According to ωB97X-D3(BJ), gaseous GeH3Cl⁺ (doublet, cation of: chlorogermane) has a largest H-Ge-H angle of 126 degrees.